Calculated properties

When BaCaHfTiO6 (I-4) (-1.5% biaxial strain in the (001) plane) is calculated with PW91 (remark: doubtful: it includes the strain energy of another functional's geometry), the strain-induced change in total energy is 21.46 meV/atom.
When calcium copper titanium oxide (Im-3) ((001)-plane biaxial strain: +1.5%) is calculated with SevenNet-0 (machine-learned potential), the strain-induced change in total energy is 5.334 meV/atom and the average in-plane stress (tensile positive) is 5.404 GPa.